{"compound": "nickeline (nickel monoarsenide)", "system": "(112̄4) surface, no spin", "method": "r²SCAN+rVV10", "E_vac − EF [eV]": 5.0}
{"compound": "tetragonal DyPt₂Si₂", "space_group": "I4/mmm", "system": "(102) surface", "method": "r2SCAN", "E_vac − EF [eV]": 4.1}
{"compound": "V2Cr2C3", "space_group": "C2/m", "system": "(31-1) surface", "method": "r2SCAN", "E_vac − EF [eV]": 4.4}
{"compound": "MnRh4Ge2", "space_group": "R-3m", "system": "(11-20) surface", "method": "r2SCAN", "E_vac − EF [eV]": 4.6}
{"compound": "rhombohedral NiRh₄Si₂", "space_group": "R3̄m", "system": "(011̄8) surface", "method": "r2SCAN", "E_vac − EF [eV]": 4.8}
{"compound": "orthorhombic MnPt₅", "space_group": "Cmmm", "system": "(010) surface", "method": "r2SCAN", "E_vac − EF [eV]": 5.5}
{"compound": "tetragonal Fe₂Pt", "space_group": "I4/mmm", "system": "(110) surface", "method": "r2SCAN", "E_vac − EF [eV]": 4.8}
{"compound": "Heusler Co₂FeSn", "space_group": "Fm3̄m", "system": "(110) surface", "method": "r2SCAN", "E_vac − EF [eV]": 4.6}
{"compound": "hexagonal Fe₆Al₂B", "space_group": "P6̄2m", "system": "(101̄0) surface", "method": "r2SCAN", "E_vac − EF [eV]": 4.6}
{"compound": "orthorhombic HfSbTe", "space_group": "Immm", "system": "(011) surface", "method": "r²SCAN+rVV10", "E_vac − EF [eV]": 4.8}
{"compound": "orthorhombic MoGa₂", "space_group": "Fddd", "system": "(001) surface", "method": "r²SCAN+rVV10", "E_vac − EF [eV]": 4.3}
{"compound": "tetragonal Fe₄Pt", "space_group": "I4/mmm", "system": "(107) surface", "method": "r2SCAN", "E_vac − EF [eV]": 4.5}